Computed values

PET-OMat-S (machine-learned potential) gives Cr3 Ni1 (space group Pm3̄n, no. 223) (-0.5% biaxial strain in the (001) plane) a strain energy of 0.796 meV atom⁻¹ and a ⟨σ_∥⟩ (tension positive) of -2.219 GPa.

rev-vdW-DF2 gives Bi1 In2 Sc1 Te6 (space group Cm, no. 8) a mean atomic volume of 32.1 Å^3/atom.